First-principles data

We ran r2SCAN shifted to the HSE06 gap on F6Sn2Sr [C2/c, #15] and found that its lowest photon energy with direct absorption coefficient α_dir ≥ 1 μm⁻¹ is 4.61 eV, its calculated offset of the absorption onset above the band gap is 0.11 eV, its lowest photon energy with direct absorption coefficient α_dir ≥ 10 μm⁻¹ is 4.79 eV, its 589 nm absorption coefficient due to k-conserving transitions is 0.00 per μm and its maximum theoretical PV efficiency for a 0.5-micrometer-thick absorber (direct absorption only) is 0.0 %.
We ran r2SCAN shifted to the HSE06 gap on H4Rb2Sn [P21/m, #11] and found that its lowest photon energy with direct absorption coefficient α_dir ≥ 1 μm⁻¹ is 2.81 eV, its calculated offset of the absorption onset above the band gap is 0.02 eV, its lowest photon energy with direct absorption coefficient α_dir ≥ 10 μm⁻¹ is 3.14 eV, its 589 nm absorption coefficient due to k-conserving transitions is 0.00 per μm and its maximum theoretical PV efficiency for a 0.5-micrometer-thick absorber (direct absorption only) is 6.8 %.
We ran r2SCAN shifted to the HSE06 gap on AlH8LaLi2 [P-1, #2] and found that its lowest photon energy with direct absorption coefficient α_dir ≥ 1 μm⁻¹ is 3.53 eV, its calculated offset of the absorption onset above the band gap is 0.89 eV, its lowest photon energy with direct absorption coefficient α_dir ≥ 10 μm⁻¹ is 3.80 eV, its 589 nm absorption coefficient due to k-conserving transitions is 0.00 per μm and its maximum theoretical PV efficiency for a 0.5-micrometer-thick absorber (direct absorption only) is 2.7 %.
We ran r2SCAN shifted to the HSE06 gap on O8RbScSe2 [P-3, #147] and found that its lowest photon energy with direct absorption coefficient α_dir ≥ 1 μm⁻¹ is 6.35 eV, its calculated offset of the absorption onset above the band gap is 0.08 eV, its lowest photon energy with direct absorption coefficient α_dir ≥ 10 μm⁻¹ is 6.64 eV, its 589 nm absorption coefficient due to k-conserving transitions is 0.00 per μm and its maximum theoretical PV efficiency for a 0.5-micrometer-thick absorber (direct absorption only) is 0.0 %.
When BiMn2O2(AsO4) [Pnma] is calculated with r2SCAN+U shifted to the HSE06 gap, the lowest photon energy with direct absorption coefficient α_dir ≥ 1 μm⁻¹ is 3.96 eV, the calculated offset of the absorption onset above the band gap is 0.84 eV, the lowest photon energy with direct absorption coefficient α_dir ≥ 10 μm⁻¹ is 4.82 eV, the 589 nm absorption coefficient due to k-conserving transitions is 0.00 per μm and the maximum theoretical PV efficiency for a 0.5-micrometer-thick absorber (direct absorption only) is 0.7 %.
When Li2Na2O4Pd [C2/m, #12] is calculated with r2SCAN shifted to the HSE06 gap, the lowest photon energy with direct absorption coefficient α_dir ≥ 1 μm⁻¹ is 2.97 eV, the calculated offset of the absorption onset above the band gap is 0.36 eV, the lowest photon energy with direct absorption coefficient α_dir ≥ 10 μm⁻¹ is 3.51 eV, the 589 nm absorption coefficient due to k-conserving transitions is 0.00 per μm and the maximum theoretical PV efficiency for a 0.5-micrometer-thick absorber (direct absorption only) is 4.5 %.
When EuF2I2Sr [P4mm, #99] is calculated with r2SCAN+rVV10 shifted to the HSE06 gap, the lowest photon energy with direct absorption coefficient α_dir ≥ 1 μm⁻¹ is 3.76 eV, the calculated offset of the absorption onset above the band gap is 0.17 eV, the lowest photon energy with direct absorption coefficient α_dir ≥ 10 μm⁻¹ is 4.18 eV, the 589 nm absorption coefficient due to k-conserving transitions is 0.00 per μm and the maximum theoretical PV efficiency for a 0.5-micrometer-thick absorber (direct absorption only) is 0.4 %.
When Cs2O4PuSr [P2/m, #10] is calculated with r2SCAN shifted to the HSE06 gap, the lowest photon energy with direct absorption coefficient α_dir ≥ 1 μm⁻¹ is 3.11 eV, the calculated offset of the absorption onset above the band gap is 0.05 eV, the lowest photon energy with direct absorption coefficient α_dir ≥ 10 μm⁻¹ is 4.88 eV, the 589 nm absorption coefficient due to k-conserving transitions is 0.00 per μm and the maximum theoretical PV efficiency for a 0.5-micrometer-thick absorber (direct absorption only) is 2.9 %.
We ran r2SCAN shifted to the HSE06 gap on Cr3O12Y2 [P-1, #2] and found that its lowest photon energy with direct absorption coefficient α_dir ≥ 1 μm⁻¹ is 3.48 eV, its calculated offset of the absorption onset above the band gap is 0.18 eV, its lowest photon energy with direct absorption coefficient α_dir ≥ 10 μm⁻¹ is 3.80 eV, its 589 nm absorption coefficient due to k-conserving transitions is 0.00 per μm and its maximum theoretical PV efficiency for a 0.5-micrometer-thick absorber (direct absorption only) is 1.3 %.
We ran r2SCAN+rVV10 shifted to the HSE06 gap on PS [P21/c, #14] and found that its lowest photon energy with direct absorption coefficient α_dir ≥ 1 μm⁻¹ is 3.39 eV, its calculated offset of the absorption onset above the band gap is 0.24 eV, its lowest photon energy with direct absorption coefficient α_dir ≥ 10 μm⁻¹ is 3.74 eV, its 589 nm absorption coefficient due to k-conserving transitions is 0.00 per μm and its maximum theoretical PV efficiency for a 0.5-micrometer-thick absorber (direct absorption only) is 1.7 %.
When C8H18Cd2Cl4N2O6 [P21/c, #14] is calculated with r2SCAN+rVV10 shifted to the HSE06 gap, the lowest photon energy with direct absorption coefficient α_dir ≥ 1 μm⁻¹ is 6.13 eV, the calculated offset of the absorption onset above the band gap is 0.38 eV, the lowest photon energy with direct absorption coefficient α_dir ≥ 10 μm⁻¹ is 6.68 eV, the 589 nm absorption coefficient due to k-conserving transitions is 0.00 per μm and the maximum theoretical PV efficiency for a 0.5-micrometer-thick absorber (direct absorption only) is 0.0 %.
When KTP-type AgO5PTi is calculated with r2SCAN shifted to the HSE06 gap, the lowest photon energy with direct absorption coefficient α_dir ≥ 1 μm⁻¹ is 4.22 eV, the calculated offset of the absorption onset above the band gap is 0.06 eV, the lowest photon energy with direct absorption coefficient α_dir ≥ 10 μm⁻¹ is 4.31 eV, the 589 nm absorption coefficient due to k-conserving transitions is 0.00 per μm and the maximum theoretical PV efficiency for a 0.5-micrometer-thick absorber (direct absorption only) is 0.0 %.
We ran r2SCAN shifted to the HSE06 gap + spin-orbit coupling on BiLaO8V2 [I-4m2, #119] and found that its lowest photon energy with direct absorption coefficient α_dir ≥ 1 μm⁻¹ is 4.42 eV, its calculated offset of the absorption onset above the band gap is 0.22 eV, its lowest photon energy with direct absorption coefficient α_dir ≥ 10 μm⁻¹ is 4.45 eV, its 589 nm absorption coefficient due to k-conserving transitions is 0.00 per μm and its maximum theoretical PV efficiency for a 0.5-micrometer-thick absorber (direct absorption only) is 0.0 %.
We ran r2SCAN shifted to the HSE06 gap on Cu2F2O [Fddd, #70] and found that its lowest photon energy with direct absorption coefficient α_dir ≥ 1 μm⁻¹ is 4.24 eV, its calculated offset of the absorption onset above the band gap is 0.12 eV, its lowest photon energy with direct absorption coefficient α_dir ≥ 10 μm⁻¹ is 4.38 eV, its 589 nm absorption coefficient due to k-conserving transitions is 0.00 per μm and its maximum theoretical PV efficiency for a 0.5-micrometer-thick absorber (direct absorption only) is 0.0 %.
We ran r2SCAN+rVV10 shifted to the HSE06 gap on C13H18N2O7 [P1] and found that its lowest photon energy with direct absorption coefficient α_dir ≥ 1 μm⁻¹ is 5.00 eV, its calculated offset of the absorption onset above the band gap is 0.06 eV, its lowest photon energy with direct absorption coefficient α_dir ≥ 10 μm⁻¹ is 5.00 eV, its 589 nm absorption coefficient due to k-conserving transitions is 0.00 per μm and its maximum theoretical PV efficiency for a 0.5-micrometer-thick absorber (direct absorption only) is 0.0 %.
We ran r2SCAN+U shifted to the HSE06 gap on CrF2MgO8P2V [P1, #1] and found that its lowest photon energy with direct absorption coefficient α_dir ≥ 1 μm⁻¹ is 4.39 eV, its calculated offset of the absorption onset above the band gap is 1.11 eV, its lowest photon energy with direct absorption coefficient α_dir ≥ 10 μm⁻¹ is 6.25 eV, its 589 nm absorption coefficient due to k-conserving transitions is 0.00 per μm and its maximum theoretical PV efficiency for a 0.5-micrometer-thick absorber (direct absorption only) is 0.8 %.
When AlH6Na3 [P21/c, #14] is calculated with r2SCAN shifted to the HSE06 gap, the lowest photon energy with direct absorption coefficient α_dir ≥ 1 μm⁻¹ is 5.07 eV, the calculated offset of the absorption onset above the band gap is 1.06 eV, the lowest photon energy with direct absorption coefficient α_dir ≥ 10 μm⁻¹ is 5.66 eV, the 589 nm absorption coefficient due to k-conserving transitions is 0.00 per μm and the maximum theoretical PV efficiency for a 0.5-micrometer-thick absorber (direct absorption only) is 0.0 %.
We ran r2SCAN shifted to the HSE06 gap on CsAcO2 [R-3m] and found that its lowest photon energy with direct absorption coefficient α_dir ≥ 1 μm⁻¹ is 4.08 eV, its calculated offset of the absorption onset above the band gap is 0.32 eV, its lowest photon energy with direct absorption coefficient α_dir ≥ 10 μm⁻¹ is 5.32 eV, its 589 nm absorption coefficient due to k-conserving transitions is 0.00 per μm and its maximum theoretical PV efficiency for a 0.5-micrometer-thick absorber (direct absorption only) is 0.0 %.
We ran r2SCAN+rVV10 shifted to the HSE06 gap on C26H20B2F8N8Pd [P-1, #2] and found that its lowest photon energy with direct absorption coefficient α_dir ≥ 1 μm⁻¹ is 3.70 eV, its calculated offset of the absorption onset above the band gap is 0.08 eV, its lowest photon energy with direct absorption coefficient α_dir ≥ 10 μm⁻¹ is 4.07 eV, its 589 nm absorption coefficient due to k-conserving transitions is 0.00 per μm and its maximum theoretical PV efficiency for a 0.5-micrometer-thick absorber (direct absorption only) is 0.5 %.
When Ac2CaO6Pb [P21/c, #14] is calculated with r2SCAN shifted to the HSE06 gap, the lowest photon energy with direct absorption coefficient α_dir ≥ 1 μm⁻¹ is 4.27 eV, the calculated offset of the absorption onset above the band gap is 0.45 eV, the lowest photon energy with direct absorption coefficient α_dir ≥ 10 μm⁻¹ is 4.50 eV, the 589 nm absorption coefficient due to k-conserving transitions is 0.00 per μm and the maximum theoretical PV efficiency for a 0.5-micrometer-thick absorber (direct absorption only) is 0.0 %.
We ran r2SCAN+rVV10 shifted to the HSE06 gap on Br2ClY [C2/m, #12] and found that its lowest photon energy with direct absorption coefficient α_dir ≥ 1 μm⁻¹ is 5.28 eV, its calculated offset of the absorption onset above the band gap is 0.29 eV, its lowest photon energy with direct absorption coefficient α_dir ≥ 10 μm⁻¹ is 5.51 eV, its 589 nm absorption coefficient due to k-conserving transitions is 0.00 per μm and its maximum theoretical PV efficiency for a 0.5-micrometer-thick absorber (direct absorption only) is 0.0 %.
We ran r2SCAN shifted to the HSE06 gap on beta-AlNaO2 and found that its lowest photon energy with direct absorption coefficient α_dir ≥ 1 μm⁻¹ is 6.38 eV, its calculated offset of the absorption onset above the band gap is 0.70 eV, its lowest photon energy with direct absorption coefficient α_dir ≥ 10 μm⁻¹ is 6.79 eV, its 589 nm absorption coefficient due to k-conserving transitions is 0.00 per μm and its maximum theoretical PV efficiency for a 0.5-micrometer-thick absorber (direct absorption only) is 0.0 %.
We ran r2SCAN+rVV10 shifted to the HSE06 gap on C8H6O4 [P-1, #2] and found that its lowest photon energy with direct absorption coefficient α_dir ≥ 1 μm⁻¹ is 3.69 eV, its calculated offset of the absorption onset above the band gap is 0.09 eV, its lowest photon energy with direct absorption coefficient α_dir ≥ 10 μm⁻¹ is 3.69 eV, its 589 nm absorption coefficient due to k-conserving transitions is 0.00 per μm and its maximum theoretical PV efficiency for a 0.5-micrometer-thick absorber (direct absorption only) is 0.6 %.
We ran r2SCAN shifted to the HSE06 gap on CaMoN4Sr2 [Pmn21, #31] and found that its lowest photon energy with direct absorption coefficient α_dir ≥ 1 μm⁻¹ is 3.36 eV, its calculated offset of the absorption onset above the band gap is 0.24 eV, its lowest photon energy with direct absorption coefficient α_dir ≥ 10 μm⁻¹ is 3.82 eV, its 589 nm absorption coefficient due to k-conserving transitions is 0.00 per μm and its maximum theoretical PV efficiency for a 0.5-micrometer-thick absorber (direct absorption only) is 1.8 %.
We ran r2SCAN shifted to the HSE06 gap on CaF6NaTl [P42nm, #102] and found that its lowest photon energy with direct absorption coefficient α_dir ≥ 1 μm⁻¹ is 6.12 eV, its calculated offset of the absorption onset above the band gap is 0.41 eV, its lowest photon energy with direct absorption coefficient α_dir ≥ 10 μm⁻¹ is 6.45 eV, its 589 nm absorption coefficient due to k-conserving transitions is 0.00 per μm and its maximum theoretical PV efficiency for a 0.5-micrometer-thick absorber (direct absorption only) is 0.0 %.
We ran r2SCAN shifted to the HSE06 gap on LiO8W2Yb [P2/c, #13] and found that its lowest photon energy with direct absorption coefficient α_dir ≥ 1 μm⁻¹ is 4.68 eV, its calculated offset of the absorption onset above the band gap is 0.05 eV, its lowest photon energy with direct absorption coefficient α_dir ≥ 10 μm⁻¹ is 7.78 eV, its 589 nm absorption coefficient due to k-conserving transitions is 0.00 per μm and its maximum theoretical PV efficiency for a 0.5-micrometer-thick absorber (direct absorption only) is 0.0 %.
We ran r2SCAN shifted to the HSE06 gap + spin-orbit coupling on F6NaPbSc [P-31c, #163] and found that its lowest photon energy with direct absorption coefficient α_dir ≥ 1 μm⁻¹ is 6.10 eV, its calculated offset of the absorption onset above the band gap is 0.00 eV, its lowest photon energy with direct absorption coefficient α_dir ≥ 10 μm⁻¹ is 6.32 eV, its 589 nm absorption coefficient due to k-conserving transitions is 0.00 per μm and its maximum theoretical PV efficiency for a 0.5-micrometer-thick absorber (direct absorption only) is 0.0 %.
We ran r2SCAN+U shifted to the HSE06 gap on CrFeNiO4 [P4122, #91] and found that its lowest photon energy with direct absorption coefficient α_dir ≥ 1 μm⁻¹ is 3.31 eV, its calculated offset of the absorption onset above the band gap is 0.05 eV, its lowest photon energy with direct absorption coefficient α_dir ≥ 10 μm⁻¹ is 3.49 eV, its 589 nm absorption coefficient due to k-conserving transitions is 0.00 per μm and its maximum theoretical PV efficiency for a 0.5-micrometer-thick absorber (direct absorption only) is 2.2 %.
We ran r2SCAN+U shifted to the HSE06 gap on Sr6CaMn4O13 [P21] and found that its lowest photon energy with direct absorption coefficient α_dir ≥ 1 μm⁻¹ is 3.65 eV, its calculated offset of the absorption onset above the band gap is 0.01 eV, its lowest photon energy with direct absorption coefficient α_dir ≥ 10 μm⁻¹ is 4.47 eV, its 589 nm absorption coefficient due to k-conserving transitions is 0.00 per μm and its maximum theoretical PV efficiency for a 0.5-micrometer-thick absorber (direct absorption only) is 0.7 %.
When Cs2BaCeF8 [I-4m2] is calculated with r2SCAN shifted to the HSE06 gap, the lowest photon energy with direct absorption coefficient α_dir ≥ 1 μm⁻¹ is 4.56 eV, the calculated offset of the absorption onset above the band gap is 0.01 eV, the lowest photon energy with direct absorption coefficient α_dir ≥ 10 μm⁻¹ is 4.61 eV, the 589 nm absorption coefficient due to k-conserving transitions is 0.00 per μm and the maximum theoretical PV efficiency for a 0.5-micrometer-thick absorber (direct absorption only) is 0.0 %.
We ran r2SCAN shifted to the HSE06 gap on Li12Na3O16RbSi4 [I4/m, #87] and found that its lowest photon energy with direct absorption coefficient α_dir ≥ 1 μm⁻¹ is 7.29 eV, its calculated offset of the absorption onset above the band gap is 0.69 eV, its lowest photon energy with direct absorption coefficient α_dir ≥ 10 μm⁻¹ is 7.79 eV, its 589 nm absorption coefficient due to k-conserving transitions is 0.00 per μm and its maximum theoretical PV efficiency for a 0.5-micrometer-thick absorber (direct absorption only) is 0.0 %.
We ran r2SCAN shifted to the HSE06 gap + spin-orbit coupling on BiGaV2O8 [P-3m1] and found that its lowest photon energy with direct absorption coefficient α_dir ≥ 1 μm⁻¹ is 3.58 eV, its calculated offset of the absorption onset above the band gap is 0.16 eV, its lowest photon energy with direct absorption coefficient α_dir ≥ 10 μm⁻¹ is 3.90 eV, its 589 nm absorption coefficient due to k-conserving transitions is 0.00 per μm and its maximum theoretical PV efficiency for a 0.5-micrometer-thick absorber (direct absorption only) is 0.9 %.